* Nd1 Rb1 Te2 (R-3m, no. 166): r2SCAN+rVV10 highest phonon frequency ω_max 161 1/cm, highest zone-centre LO frequency 161 1/cm, ⟨ω_ph⟩ 89 1/cm, Debye temperature from the mean phonon frequency 171 K, largest phonon DOS gap 0 1/cm, zero-point energy correction 16.5 meV atom⁻¹
* Ca1 Ge1 Ni1 (P4/nmm, no. 129): DFT-r2SCAN highest phonon frequency ω_max 232 1/cm, ⟨ω_ph⟩ 158 1/cm, Debye temperature from the mean phonon frequency 304 K, largest phonon DOS gap 0 1/cm, zero-point energy correction 29.4 meV atom⁻¹, gravimetric heat capacity at constant volume (298 K) 0.414 J g⁻¹ K⁻¹
* breathing pyrochlore CuInCr4Se8: DFT-r2SCAN (remark: may be too low, without LO-TO splitting) highest phonon frequency ω_max 292 1/cm
* MnF4 (manganese tetrafluoride) (P21/c, no. 14): r2SCAN+U+rVV10 highest phonon frequency ω_max 799 1/cm, highest zone-centre LO frequency 799 1/cm, ⟨ω_ph⟩ 351 1/cm, Debye temperature from the mean phonon frequency 672 K, largest phonon DOS gap 61 1/cm, zero-point energy correction 65.2 meV atom⁻¹
* La2 O9 Si1 Ti2 (C2/m, no. 12): DFT-r2SCAN highest phonon frequency ω_max 1090 1/cm, highest zone-centre LO frequency 1090 1/cm
* RbCr5Se8 (C2/m): DFT-r2SCAN (remark: may be too low, without LO-TO splitting) highest phonon frequency ω_max 296 1/cm
* Cr9 O2 S22 Sr6 (R-3, no. 148): DFT-r2SCAN highest phonon frequency ω_max 761 1/cm, ⟨ω_ph⟩ 216 1/cm, Debye temperature from the mean phonon frequency 415 K, largest phonon DOS gap 271 1/cm, zero-point energy correction 40.2 meV atom⁻¹, gravimetric heat capacity at constant volume (298 K) 0.504 J g⁻¹ K⁻¹
* Rb2CaH4 (I4/mmm): DFT-r2SCAN highest phonon frequency ω_max 1325 1/cm, highest zone-centre LO frequency 1231 1/cm, ⟨ω_ph⟩ 432 1/cm, Debye temperature from the mean phonon frequency 829 K, largest phonon DOS gap 150 1/cm, zero-point energy correction 80.3 meV atom⁻¹
* CoNiSi4 (P4/mmm): DFT-r2SCAN highest phonon frequency ω_max 441 1/cm, ⟨ω_ph⟩ 302 1/cm, Debye temperature from the mean phonon frequency 579 K, largest phonon DOS gap 0 1/cm, zero-point energy correction 56.1 meV atom⁻¹, gravimetric heat capacity at constant volume (298 K) 0.542 J g⁻¹ K⁻¹
* BaSm2S4 (Pnma): r2SCAN+rVV10 highest phonon frequency ω_max 331 1/cm, highest zone-centre LO frequency 331 1/cm, ⟨ω_ph⟩ 169 1/cm, Debye temperature from the mean phonon frequency 324 K, largest phonon DOS gap 23 1/cm, zero-point energy correction 31.4 meV atom⁻¹
* Fe1 Sb1 Se1 (P21/c, no. 14): DFT-r2SCAN highest phonon frequency ω_max 348 1/cm, highest zone-centre LO frequency 348 1/cm, ⟨ω_ph⟩ 201 1/cm, Debye temperature from the mean phonon frequency 385 K, largest phonon DOS gap 7 1/cm, zero-point energy correction 37.3 meV atom⁻¹
* RbMnSb (P4/nmm): r2SCAN+rVV10 highest phonon frequency ω_max 197 1/cm, highest zone-centre LO frequency 197 1/cm, ⟨ω_ph⟩ 109 1/cm, Debye temperature from the mean phonon frequency 210 K, largest phonon DOS gap 10 1/cm, zero-point energy correction 20.3 meV atom⁻¹